Task: estimate the HSE06 on r2SCAN geometries result for an In atom (neighbours O at 2.06, 2.06, 2.20, 2.22, 2.37 and 2.58 Å; nearest metal Ga at 3.05 Å; 4.5 Å from the defect) at an O vacancy (charge +1; the missing O was bonded to 3 In and 1 Ga; nearest metals Ga at 1.7 Å, In at 1.9 Å, In at 2.4 Å, In at 3.2 Å and Ga at 3.4 Å) in a-InGaO (In:Ga = 3:1) (remark: not checked against measurements; a learned potential made the glass; it may ionize in a larger cell; this method's Ga and In couplings were 30 to 70% too small in two measured radicals; the isotropic part lacks core polarization; this form is never the stable one in HSE06).
Answer: isotropic ¹¹⁵In hyperfine coupling 162 MHz, principal ¹¹⁵In hyperfine value (smallest in size) 157 MHz, principal ¹¹⁵In hyperfine value (middle in size) 158 MHz and principal ¹¹⁵In hyperfine value (largest in size) 172 MHz

Q: What does LAK on r2SCAN geometries give for an In atom (bonded to 5 O and 1 H; to 6 O without the defect; 2.12 Å from the defect) at an O vacancy holding two H (charge +2; as one H on metal and a hydroxyl; the missing O was bonded to 2 In, 1 Ga and 1 Zn; nearest metals Ga at 1.9 Å, In at 2.2 Å, In at 2.6 Å, Zn at 2.6 Å and Zn at 3.5 Å) in low-density amorphous structure of InGaZnO4 at 4.75 grams per cubic centimetre (remark: such values missed their lab check, which had only other elements; a learned potential made the glass)?
A: The quadrupole coupling C_Q of ¹¹⁵In is 331 MHz.

Task: estimate the r2SCAN+rVV10 result for an α-In2Se3/α-In2Se3 bilayer (top layer fourfold side down, bottom layer fourfold side up) undergoing interlayer translation from AcBbA BcCaB to AcBbA CaAbC (biaxially strained by +2%, stacking written from the bottom layer up, anion sites capitalized) (remark: this method missed its lab check; a layer's own planes slip at some shifts, so it may keep its form only by symmetry).
Answer: width of a shear domain wall (Frenkel-Kontorova model) 3.41 nm

Q: What does r2SCAN+rVV10 give for the antipolar Pbca phase of ZrO2 with La substituted on 6.25% of the cation sites and 1.56% of the O sites vacant for charge compensation (fully relaxed, single Zr30La2O63 SQS)?
A: The mean Bader charge of La is 2.14 e, the mean Bader charge of Zr is 2.68 e and the mean Bader charge of O is -1.35 e.

Task: estimate the RPBE result for Mn at the metal/ceramic-type coincidence boundary joining Rh(111) to the Si-terminated (111) face of 3C-SiC (one solute per 0.75 nm² of interface, lattice-matched at 4:3 surface cells with a 30° twist, mismatch strain of 0.7% and 0.7% taken up by SiC) (remark: the same calculation in r2SCAN missed its lab check; an idealized interface, with no sites tried inside the SiC; the conductor would break within itself first).
Answer: Rice-Wang change in the work of separation per solute atom (negative if embrittling) (solute on the Rh fracture surface) -0.02 eV

Q: What does CCSD(T)//PBE0-D3(BJ) give for the gas-phase reaction YCp2Et → YCp2 + Et (remark: not checked against measurements; the program warned about an electronic state)?
A: The bond dissociation enthalpy at 298 K is 280.7 kJ/mol.

Task: estimate the scalar-relativistic r2SCAN result for an isolated pair of neutral Zr and Mo atoms (lowest electronic state found, relative to the separate atoms) (remark: not checked against measurements).
Answer: interaction energy (0.3 Å apart) 10164.2 eV, interaction energy (0.35 Å apart) 6865.2 eV, interaction energy (0.4 Å apart) 4890.3 eV, interaction energy (0.45 Å apart) 3446.9 eV, interaction energy (0.5 Å apart) 2467.4 eV and interaction energy (0.6 Å apart) 1373.0 eV

Task: estimate the RPBE//rev-vdW-DF2 result for the CCHCHCHCHCH ring adsorbed on Mo(110) (remark: the same calculation in rev-vdW-DF2 missed its lab check).
Answer: formation energy (against CH4(g) and H2(g)) 6.87 eV